Simulation summary

We ran WC on the Rh-Cu-Zn-Ga compound Rh$_4$CuZnGa$_2$ [P4/mmm, #123] and found that its theoretical electronic band gap is 0.00 eV.
We ran HSE06 on SbAs3S4Te2 [Cm] and found that its formation energy is 0.00 eV/atom.
We ran PET-OMat-S (machine-learned potential) on the Cu-Au-In-Sn compound Cu$_2$Au$_2$In$_3$Sn [Pmm2, #25] and found that its minimum optical phonon frequency ω$_{min}$ at the Γ point (imaginary modes negative) is 13.81 1/cm.
We ran r2SCAN+D3(BJ)+SOC on C$_2$Br$_3$N [P2$_1$/c, #14] (at 1.5 gigapascals) and found that its cell volume per atom is 22.9 Å^3/atom.
When the tin telluride Sn$_2$Te$_3$ [P1, #1] is calculated with SevenNet-l3i5 (machine-learned potential), the cell volume per atom is 34.3 Å^3/atom.
When the Y-Ni-In compound Y$_2$Ni$_4$In$_3$ [P$\bar{3}$m1, #164] is calculated with r2SCAN, the crystal density is 7.857 g/cm^3, the average nearest-neighbour interatomic distance is 2.592 angstrom, the cell parameter a is 4.554 angstrom, the lattice constant c is 8.909 angstrom and the average distance from the Ni site to its first coordination shell is 2.951 angstrom.
We ran HISS on TaMo2B2 [P4/mbm] (+2.4% biaxial strain in the (001) plane) and found that its DOS near E$_F$ (about ±0.2 eV) is 0.401 states/eV per atom, its strain-induced change in total energy is 28.36 meV/atom and its mean in-plane stress (negative in compression) is 15.69 GPa.
We ran MVS on the Cr-Mo-Au compound Cr$_2$MoAu$_{12}$ [I4/m, #87] and found that its DOS near E$_F$ (about ±0.4 eV) is 0.466 states/eV per atom, its spin polarization near E$_F$ is 37.50 % and its max. atomic spin moment m$_s$ is 3.869 μ_B.